DFT-PBEsol predicts that the iron niobium fluoride FeNbF6 [Fm-3m, cubic] (-0.5% biaxial strain in the (001) plane) has a calculated density of 3.452 g/cm3, a mean distance to the closest neighbouring atom of 1.969 Å, a smallest first-neighbour distance of iron of 2.012 Å, a longest center-to-vertex distance in the Fe coordination polyhedron of 2.036 Å and a relative change in the (001) interplanar spacing of 0.201 %.
DFT-HSE06 gives Ba3MoO6 [R-3] a calculated density of 5.501 g/cm3, a mean distance to the closest neighbouring atom of 2.135 Å, a length of lattice vector a of 10.27 Å, a unit-cell parameter c of 11.99 Å and a mean Ba-site bond distance (CN = 6) of 2.659 Å.
DFT-r2SCAN predicts that Cu3AsSe4 [P-43m, cubic] has a calculated density of 5.628 g/cm3, a mean distance to the closest neighbouring atom of 2.394 Å, a length of lattice vector a of 5.556 Å and an average bond length from Se to its 4 closest atoms of 2.407 Å. Experimentally, Cu3AsSe4 (I-42m) has a density of 5.74 g/cm³ (298 K, pycnometric).
DFT-HSE06 predicts that the cesium gold rhodium chloride CsAu2RhCl6 [R-3, rhombohedral] (at 6 GPa) has a calculated density of 5.885 g/cm3, a mean distance to the closest neighbouring atom of 2.408 Å and a mean Au-site bond distance (CN = 6) of 3.035 Å.
DFT-r2SCAN predicts that Zn3Al5 [Cmmm] has a calculated density of 4.423 g/cm3, a mean distance to the closest neighbouring atom of 2.784 Å, a length of lattice vector a of 7.879 Å, a b-axis length of 7.929 Å, a unit-cell parameter c of 3.979 Å and a mean Zn-site bond distance (CN = 12) of 2.799 Å.
DFT-PBEsol predicts that intermetallic La3Pt6CuAu2 [C2/m, monoclinic] has a calculated density of 15.27 g/cm3, a mean distance to the closest neighbouring atom of 2.929 Å, a length of lattice vector a of 10.12 Å, a b-axis length of 6.019 Å, a unit-cell parameter c of 7.304 Å and a conventional unit-cell parameter β of 91.79 °.
DFT-r2SCAN predicts that YSbO4 [I4_1/amd, tetragonal] has a calculated density of 5.184 g/cm3, a mean distance to the closest neighbouring atom of 1.941 Å, a length of lattice vector a of 7.224 Å, a unit-cell parameter c of 6.742 Å and a mean Sb-site bond distance (CN = 4) of 1.872 Å.
DFT-r2SCAN predicts that intermetallic MoRuHg [I4mm, tetragonal] has a calculated density of 13.17 g/cm3, a mean distance to the closest neighbouring atom of 2.675 Å, a length of lattice vector a of 2.947 Å, a unit-cell parameter c of 11.55 Å and a mean Hg-site bond distance (CN = 10) of 2.975 Å.
DFT-r2SCAN gives Ni2ZnGe [P4/mmm] a calculated density of 8.946 g/cm3, a mean distance to the closest neighbouring atom of 2.489 Å, a length of lattice vector a of 3.988 Å, a unit-cell parameter c of 2.981 Å and a mean Zn-site bond distance (CN = 12) of 2.600 Å.
DFT-r2SCAN gives the cadmium scandium selenide CdSc2Se4 [P-42m, tetragonal] a calculated density of 4.122 g/cm3, a mean distance to the closest neighbouring atom of 2.587 Å, a length of lattice vector a of 5.937 Å, a unit-cell parameter c of 5.922 Å and a mean Sc-site bond distance (CN = 4) of 2.574 Å.
DFT-r2SCAN predicts that the lithium lutetium yttrium selenide Li2LuYSe4 [P2/m, monoclinic] has a calculated density of 5.433 g/cm3, a mean distance to the closest neighbouring atom of 2.819 Å, a length of lattice vector a of 6.882 Å, a b-axis length of 4.021 Å, a unit-cell parameter c of 6.963 Å and a conventional unit-cell parameter β of 109.7 °.
DFT-r2SCAN gives Ge4Sn3C [Pm, monoclinic] a calculated density of 5.726 g/cm3, a mean distance to the closest neighbouring atom of 2.315 Å, a length of lattice vector a of 7.065 Å, a b-axis length of 4.047 Å, a unit-cell parameter c of 7.108 Å and a conventional unit-cell parameter β of 110.0 °.
DFT-r2SCAN gives ordered Sc0.5Al0.5N [C2/m, monoclinic] a calculated density of 4.168 g/cm3, a mean distance to the closest neighbouring atom of 2.095 Å, a length of lattice vector a of 10.06 Å, a b-axis length of 3.032 Å, a unit-cell parameter c of 5.292 Å and a conventional unit-cell parameter β of 99.58 °.
DFT-r2SCAN predicts that Cs3Rb2LiSb2 [R-3m] has a calculated density of 3.847 g/cm3, a mean distance to the closest neighbouring atom of 3.387 Å, a length of lattice vector a of 6.389 Å, a unit-cell parameter c of 30.04 Å and a mean Li-site bond distance (CN = 2) of 2.639 Å.
DFT-r2SCAN gives the strontium zinc oxide SrZnO2 [R-3m, rhombohedral] a calculated density of 5.907 g/cm3, a mean distance to the closest neighbouring atom of 2.301 Å, a length of lattice vector a of 3.357 Å, a unit-cell parameter c of 15.99 Å and a mean Zn-site bond distance (CN = 6) of 2.244 Å.
DFT-HSE06 predicts that In2CdSiP4 [I-42m, tetragonal] has a calculated density of 4.378 g/cm3, a mean distance to the closest neighbouring atom of 2.372 Å, a length of lattice vector a of 5.799 Å, a unit-cell parameter c of 11.14 Å and an average bond length from P to its 4 closest atoms of 2.485 Å.